First-principles data

tetragonal (P42/nmc) ZrO2 with Nd on 6.25% of the cation sites and compensating vacancies on 1.56% of the O sites, clamped to the polar phase's (001) plane at -2% biaxial strain, in its own lowest orientation, one quasi-random Zr30Nd2O63 cell
functional: r2SCAN+rVV10
mean Born dynamical charge of Nd: 4.16 e
mean Born dynamical charge of Zr: 5.43 e
mean Born dynamical charge of O: -2.72 e